DFT results

HSE06 predicts that the Zn_Si–Na_i center in silicon (charge 0, spin 1/2, about Cs symmetry, nucleus: Si with 4 Si at 2.35 to 2.36 Å, 3.75 Å from the atom with the most spin, mean of 2 alike) (remark: probably depends on the cell's size; the isotropic part lacks core polarization) has a ²⁹Si principal hyperfine coupling constant (smallest in magnitude) of -9.15 MHz, a ²⁹Si principal hyperfine coupling constant (intermediate in magnitude) of -9.68 MHz and a largest-magnitude principal value of the ²⁹Si hyperfine tensor of -24.9 MHz. HSE06 gives the F_C–P_C center in 4H-silicon carbide in #186 (4H polytype, charge +1, spin 1/2, on the quasi-cubic site of C and the quasi-cubic site of C, about C1 symmetry, nucleus: Si with 3 C at 1.86 to 1.88 Å, with the most spin) (remark: the isotropic part lacks core polarization) a ²⁹Si principal hyperfine coupling constant (smallest in magnitude) of -327 MHz, a ²⁹Si principal hyperfine coupling constant (intermediate in magnitude) of -330 MHz and a largest-magnitude principal value of the ²⁹Si hyperfine tensor of -494 MHz.